SCAN predicts that Cd$_{3}$HgSe$_{2}$Te$_{2}$ (No. 25) has a CBM effective mass of 0.04 m₀.